Simulation summary

TiBr₄ adsorbed on TiN(100) exposing both N and Ti atoms by rev-vdW-DF2 -> nearest surface N distance from adsorbate Ti 1.96 angstrom, d_min(Ti_ads-Ti_surf) 3.04 angstrom, nearest surface Ti distance from adsorbate Br 2.67 angstrom, Ti–Br bond distance in the adsorbate 2.54 angstrom